Simulation summary

formula & case & method & remark & electric quadrupole coupling constant C_Q of the O-17 nucleus [MHz] & asymmetry ηQ of the quadrupole coupling tensor \\
\hline
amorphous InGaZnO4 of low density (4.75 g/cm³) & O atom (bonded to 3 Ga at 1.88 to 2.04 Å), defect-free, quenched sample 7 & r²SCAN & such values missed their lab check; a learned potential made the glass & 5.71 & 0.16 \\